Crystal	Symmetry	System	Method	Remark	Result
thenardite (Na2SO4)	Fddd	fluorine-on-oxygen substitution, 1 in 16	r2SCAN+rVV10	doubtful: it includes the strain energy of another functional's geometry	ΔE_sub 1.02 eV
La4S5O	Cm	(010) surface, 6.4 Å film	PBE+D3(BJ)	-	electron affinity χ 2.42 eV
Pb4Sn2Se4TeS	Amm2	-	DFT (PBEsol)	-	average distance d_avg from S to the 6 nearest atoms 3.021 angstrom
Si2SnGeO8	Cmm2	neutral silicon vacancy (site 1 of 2), 24-atom cell	r2SCAN meta-GGA	-	average outward breathing displacement of the defect's nearest neighbours 0.132 angstrom; largest host-atom relaxation distance 0.164 angstrom